Computed values

crystal; symmetry; case; theory; remark; result; experiment
calcium bismuth ruthenium oxide (CaBi₂RuO₆); C2; -; r²SCAN and HSE06; -; maximum polar-mode LO frequency ωLO 643 cm-1; -
scandium telluride (ScTe); P6₃/mmc; T/K = 300; r2SCAN; -; "frequency at which the normalised accumulated lattice thermal conductivity reaches 50% 52 cm-1; frequency at which the normalised accumulated lattice thermal conductivity reaches 90% 102 cm-1"; -
K2Ag2GeS4; Fddd; at 300 K; r2SCAN; -; "Λ_median of heat-carrying phonons 4.6 nm; median phonon group velocity (heat-carrying modes) 1.5 km s⁻¹; median lifetime of heat-carrying phonons 3.8 ps"; -
ScCo; Pm-3m; -; r2SCAN; -; "single-axis rms displacement u_rms (Sc, 298 K) 0.073 angstrom; single-axis rms displacement u_rms (Co, 298 K) 0.076 angstrom"; -
Ca5VO6; C2/m; -; r²SCAN+U; -; "centroid of the Ca-projected phonon DOS 250 cm-1; centroid of the V-projected phonon DOS 212 cm-1; centroid of the O-projected phonon DOS 365 cm-1"; -
LaCoTeO₆; P312; T/K = 300; r²SCAN+U; -; "phonon frequency below which 50% of the heat is carried for a grain size of 100 nm 88 cm-1; phonon frequency below which 90% of the heat is carried for a grain size of 100 nm 306 cm-1"; -
MgCrV(PO₄)₂F₂; P1̄; magnesium 2p3/2 core state; r²SCAN+U; -; BE relative to the VBM 51.33 eV; -
Dy3TaO7; C2221; -; r2SCAN; -; "C11 192 GPa; C12 83.1 GPa; C13 113 GPa; C22 305 GPa; C23 117 GPa; C33 328 GPa"; -
monoclinic As₂Te₃; -; tellurium 3d5/2 core state; HSE06; -; BE relative to the VBM 569.28 eV; -
zinc telluride (ZnTe); F4̄3m; -; r²SCAN and r²SCAN+rVV10; -; "max. EO coefficient rij 4.15 pm/V; maximum electro-optic figure of merit n³r 90.9 pm/V; largest electro-optic n³r normalised to the permittivity along the field 8.82 pm/V; index of refraction 2.798"; refractive index 3.1 (single crystal, at 590 nm)
chalcopyrite BeGeAs₂; -; free holes; HSE06 with spin–orbit coupling; -; "maximum power factor per unit relaxation time (PF/τ) for Seebeck magnitudes ≥ 100 μV/K at 300 K 6.2 ×10¹⁰ W/(m K² s); maximum power factor per unit relaxation time (PF/τ) for Seebeck magnitudes ≥ 100 μV/K at 600 K 25 ×10¹⁰ W/(m K² s); maximum power factor per unit relaxation time (PF/τ) for Seebeck magnitudes ≥ 100 μV/K at 900 K 54 ×10¹⁰ W/(m K² s)"; -
strontium lanthanum gallium oxide (SrLaGa₃O₇); Cmm2; -; r2SCAN; -; "frequency of the most intense IR-active phonon 532 cm-1; intensity of the strongest IR band 897 km/mol; total integrated IR intensity 7103 km/mol; maximum polar-mode LO frequency ωLO 821 cm-1"; -
sodium indium selenide (NaInSe₂); R3̄m; electrons in the conduction band; r²SCAN with spin–orbit coupling; -; "maximum PF/τ at 300 K 8.3 ×10¹⁰ W/(m K² s); maximum PF/τ at 600 K 24 ×10¹⁰ W/(m K² s); maximum PF/τ at 900 K 45 ×10¹⁰ W/(m K² s)"; -
B2AsP; P-4m2; -; r2SCAN; -; εs 9.2; -
RbPO3; P21/c; holes; HSE06 with spin–orbit coupling; The holes are so heavy that they may hop rather than move in bands, which the calculation assumes; "Seebeck coefficient (1e+18 cm⁻³ doping, 900 K) 844 μV/K; Seebeck coefficient (1e+19 cm⁻³ doping, 900 K) 645 μV/K; Seebeck coefficient (1e+20 cm⁻³ doping, 900 K) 447 μV/K; Seebeck coefficient (1e+21 cm⁻³ doping, 900 K) 248 μV/K"; -
copper phosphide (Cu₂P₇); C2/m; -; r2SCAN; -; "single-axis rms displacement u_rms (Cu, 298 K) 0.091 angstrom; single-axis rms displacement u_rms (P, 298 K) 0.078 angstrom"; -
barium silver fluoride (BaAgF₄); I4/mcm; -; r²SCAN and HSE06; -; "ε∞ 2.51; ε_ion 4.82; index of refraction 1.58; birefringence δ 0.066; sub-bandgap reflectance 0.051; clamped-ion polarisability 8.47 Å³ per formula unit"; -
Cu₂HgGeSe₂S₂; Fmm2; -; r2SCAN; without LO-TO splitting; top zone-centre optical mode 338 cm-1; -
Na3As-type Li₃P; -; -; r²SCAN with spin–orbit coupling; The undoped crystal's own electrons and holes change the coefficient by 10 μV/K or more up to 10¹⁸ per cm³ at 900 K, and the second set's often at heavier doping and lower temperature too. Those values hang on the gap, and on giving electrons and holes the same relaxation time. r2SCAN usually makes a gap too narrow. HSE06 gives these bands a gap of 1.28 eV; "Seebeck coefficient at zero doping and T = 600 K -508 μV/K; Seebeck coefficient at zero doping and T = 900 K -330 μV/K"; -
Ag₂CuPO₄; P1; -; r2SCAN; signs depend on the cell's orientation; "piezoelectric stress coefficient e11 -0.11 C/m²; piezoelectric stress coefficient e12 0.28 C/m²; piezoelectric stress coefficient e13 -0.10 C/m²; piezoelectric stress coefficient e14 -0.13 C/m²; piezoelectric stress coefficient e15 -0.06 C/m²; piezoelectric stress coefficient e16 0.15 C/m²"; -
yttrium chloride (Y₂Cl₃); C2/m; -; r²SCAN with spin–orbit coupling; The undoped crystal's own electrons and holes change the coefficient by 10 μV/K or more up to 10¹⁸ per cm³ at 600 K and up to 10²⁰ at 900 K, and the second set's often at heavier doping and lower temperature too. Those values, of which some even have their sign reversed, hang on the gap, and on giving electrons and holes the same relaxation time. r2SCAN usually makes a gap too narrow. HSE06 gives these bands a gap of 1.22 eV; "Seebeck coefficient at zero doping and T = 600 K -401 μV/K; Seebeck coefficient at zero doping and T = 900 K -332 μV/K"; -
Li₄FeSbO₆; C2; T/K = 300; r²SCAN+U; -; "phonon frequency below which 50% of the heat is carried for a grain size of 100 nm 76 cm-1; phonon frequency below which 90% of the heat is carried for a grain size of 100 nm 274 cm-1"; -
CuInTeS; I2₁2₁2₁; electrons in the conduction band; HSE06 with spin–orbit coupling; -; "Seebeck coefficient (1e+18 cm⁻³ doping, 900 K) -361 μV/K; Seebeck coefficient (1e+19 cm⁻³ doping, 900 K) -199 μV/K; Seebeck coefficient (1e+20 cm⁻³ doping, 900 K) -90 μV/K"; -
BN; P63/mmc; electrons; HSE06 with spin–orbit coupling; -; "Seebeck coefficient (1e+18 cm⁻³ doping, 900 K) -700 μV/K; Seebeck coefficient (1e+19 cm⁻³ doping, 900 K) -502 μV/K; Seebeck coefficient (1e+20 cm⁻³ doping, 900 K) -306 μV/K; Seebeck coefficient (1e+21 cm⁻³ doping, 900 K) -132 μV/K"; -
SrZnPF; P4/nmm; -; r²SCAN with spin–orbit coupling; The undoped crystal's own electrons and holes change the coefficient by 10 μV/K or more up to 10¹⁸ per cm³ at 900 K, and the second set's often at heavier doping and lower temperature too. Those values hang on the gap, and on giving electrons and holes the same relaxation time. r2SCAN usually makes a gap too narrow. HSE06 gives these bands a gap of 1.69 eV; "intrinsic electrical conductivity in the a direction divided by the relaxation time at 600 K 0.00018 ×10¹⁸ per Ω m s; intrinsic electrical conductivity in the a direction divided by the relaxation time at 900 K 0.014 ×10¹⁸ per Ω m s; undoped electrical conductivity over relaxation time along the c axis at 600 K 8.1e-06 ×10¹⁸ per Ω m s; undoped electrical conductivity over relaxation time along the c axis at 900 K 0.00047 ×10¹⁸ per Ω m s"; -
NaAlP₂O₇; P2₁/c; electrons in the conduction band; HSE06 with spin–orbit coupling; -; "Seebeck coefficient (1e+18 cm⁻³ doping, 900 K) -547 μV/K; Seebeck coefficient (1e+19 cm⁻³ doping, 900 K) -350 μV/K; Seebeck coefficient (1e+20 cm⁻³ doping, 900 K) -166 μV/K"; -
monoclinic Y₂WO₆; -; T/K = 300; r2SCAN; -; "phonon frequency below which 50% of the heat is carried for a grain size of 100 nm 71 cm-1; phonon frequency below which 90% of the heat is carried for a grain size of 100 nm 210 cm-1"; -
strontium silver nickel fluoride (SrAgNiF₆); P2₁/c; -; r²SCAN+U; without LO-TO splitting; top zone-centre optical mode 467 cm-1; -
RbGeBr₃; Pna2₁; free holes; HSE06 with spin–orbit coupling; -; "Seebeck coefficient (1e+18 cm⁻³ doping, 300 K) 348 μV/K; Seebeck coefficient (1e+19 cm⁻³ doping, 300 K) 164 μV/K; Seebeck coefficient (1e+20 cm⁻³ doping, 300 K) 49 μV/K"; -
ordered Hf₀.₈₇₅Zr₀.₁₂₅O₂; P1; -; r2SCAN; signs depend on the cell's orientation; "electronic contribution to the Pockels coefficient r31 -0.59 pm/V; electronic contribution to the Pockels coefficient r32 0.58 pm/V; electronic contribution to the Pockels coefficient r61 -0.62 pm/V; electronic contribution to the Pockels coefficient r62 0.61 pm/V; electronic contribution to the Pockels coefficient r12 -0.64 pm/V; electronic contribution to the Pockels coefficient r21 0.62 pm/V"; -
Ba3Ti2O7; Fmm2; electrons; HSE06 with spin–orbit coupling; -; "maximum PF/τ at 300 K 10 ×10¹⁰ W/(m K² s); maximum PF/τ at 600 K 22 ×10¹⁰ W/(m K² s); maximum PF/τ at 900 K 34 ×10¹⁰ W/(m K² s)"; -
PtSiSb; Pbca; T/K = 300; r2SCAN; -; "frequency at which the normalised accumulated lattice thermal conductivity reaches 50% 58 cm-1; frequency at which the normalised accumulated lattice thermal conductivity reaches 90% 105 cm-1"; -